Simulation summary

We ran r2SCAN on r2SCAN+rVV10 geometries on a C atom (bonded to 2 H, C and Si) of intact adsorbed Si(nPr)(OMe)3 on hydroxylated (-111) surface of monoclinic HfO2 with 2.3 terminal and 2.3 bridging OH groups per nm² (coverage = 0.76/nm2) and found that its Bader effective charge of carbon in the ground state is -0.64 e, its Bader charge on C in the core-hole state, including the charge of the hole is -1.35 e and its Bader electrons gained by the adsorbate upon core-hole creation (overestimates the charge transfer) is 0.14.

When a Zn atom (with a share of the trapped electrons; neighbours O at 1.92 and 2.02 Å; nearest metal Zn at 2.32 Å; 4.16 Å from the defect) at interstitial H (charge -1; as a hydroxyl; nearest metals Zn at 2.4 Å, Zn at 2.4 Å, Zn at 2.5 Å, Zn at 2.5 Å and Ga at 2.6 Å) in reduced-density amorphous InGaZnO4 (ρ = 4.75 g cm⁻³) is calculated with r2SCAN ΔSCF (remark: not checked against measurements; a learned potential made the glass; it may ionize in a larger cell; metals trap two of the electrons, and in HSE06 such forms are almost never as stable as charge +1; without the cell's charged background, about 0.2 eV higher per unit of positive charge), the XPS chemical shift ΔE_b of the Zn 2p level relative to its mean in the defect-free film is -0.33 eV.

We ran r2SCAN on HSE06 geometries on the V_Al–V_N center in w-AlN (charge +3, spin 3/2, about Cs symmetry, nucleus: Al with 4 N at 1.87 to 1.89 Å, 1.89 Å from the atom with the most spin, mean of 2 alike, the higher in isotropic coupling's size of 2 such) (remark: a state with opposed spins is lower; the ground state is unsure) and found that its ²⁷Al nuclear quadrupole coupling constant (NQCC) is 3.91 MHz and its spin-up minus spin-down electron count in the atom's Voronoi cell is -0.003 electrons.

When a C atom (in C7H9Ru; bonded to 2 H and 2 C) of the adsorbed product of the step O-H* + Ru(EtCp)(dmpd) → O-Ru(EtCp)* + Hdmpd (dmpd = 2,4-dimethylpentadienyl) on SiO2(101) (α-cristobalite, single SiOH: 4.9 nm⁻²) (coverage = 0.61/nm2) is calculated with PBEsol ΔSCF on r2SCAN+rVV10 geometries (remark: its lab check passed, but had no case like this; the product may have lower forms), the C 1s BE (vs. E_vac of the adsorbate-free surface, one-point calibration to experiment) is 290.64 eV.

We ran RPBE on an ordered alloy with beryllium at a site fraction x = 1/8 on the gallium sublattice of GaN (P6_3mc, #186) (wurtzite, charge-neutral Ga7BeN8 supercell, space group P3m1, uniaxial tension along [0001], other stress components relaxed) and found that its tensile Cauchy stress σ at a strain of 1% is 2.86 GPa, its tensile Cauchy stress σ at a strain of 2.5% is 7.13 GPa, its tensile Cauchy stress σ at a strain of 5% is 13.9 GPa, its tensile Cauchy stress σ at a strain of 6.2% is 16.9 GPa, its tensile Cauchy stress σ at a strain of 7.5% is 19.5 GPa and its tensile Cauchy stress σ at a strain of 8.1% is 20.4 GPa.

We ran ωB97M-V//ωB97X-D3(BJ) on gaseous CH3CH2CHSH (remark: not checked against measurements) and found that its adiabatic IE is 6.69 eV.

We ran ωB97M-V//r2SCAN+rVV10 on the reaction Mg(THF)* + 2 Cl* → Mg vacancy + MgCl2(THF)(g) at a top Mg atom (originally bonded to 5 Cl) on MgCl2(10-14) slab (1.56 nm² supercell) (remark: not checked against measurements) and found that its etch product desorption energy is 3.28 eV.

We ran ωB97M-V with measured sublimation enthalpies and rev-vdW-DF2's formation energy of the solid on the reaction Ta(CH3O)5(g) + Si2H6(g) → TaSi2(s) + 5 CO(g) + 21/2 H2(g) (remark: this method missed its lab check) and found that its reaction enthalpy at 298 K is 6.85 eV.

When the gas-phase dissociative electron attachment e⁻ + OsOCl2 → OsCl2 + O⁻ is calculated with r2SCAN-D4//ωB97X-D3(BJ) (remark: not checked against measurements), the minimum energy thermochemically required for the reaction at 0 K is 4.74 eV.

We ran r2SCAN+rVV10 on octafluorocyclobutane adsorbed on Mo(110), with half a layer of O in threefold hollows (2×1) (undissociated, 0.89 molecules/nm²) and found that its net QTAIM charge of the adsorbate is -0.05 e and its ΔΦ_ads is -0.15 eV.

When a Cl atom (bonded to Ti; one of 2 alike) of intact adsorbed TiCl4 on (2×2) phase of fcc-site O on Ir(111) at 1/4 ML coverage (coverage = 0.98/nm2) is calculated with r2SCAN ΔSCF on r2SCAN+rVV10 geometries (remark: not checked against measurements), the Cl 2p3/2 XPS chemical shift referenced to Cl bonded to Ti in the free TiCl4 molecule after addition of the adsorbate-free surface's work function is -2.73 eV, the initial-state term of ΔE_B(Cl 2p3/2) relative to Cl attached to Ti in TiCl4 gas, after adding the work function Φ of the adsorbate-free surface is -0.48 eV and the Cl 2p3/2 BE shift due to final-state effects, referenced to Cl bound to Ti in TiCl4 vapor (WF of the adsorbate-free surface added to the BE) is -2.25 eV.

When the point defect Cl_i in orthorhombic Si2Ti (Fddd, #70) (minimum-energy configuration, Cl_Si plus kicked-out Si, Cl coordination 5 Ti + 10 Si, off-lattice host Si, μ_Cl from HCl (reactant) and H2 (product)) is calculated with RPBE on rescaled r2SCAN geometries (remark: not checked against measurements), the solution energy E_sol excluding zero-point energy is 4.75 eV and the solution energy E_sol with r²SCAN ZPE is 4.75 eV.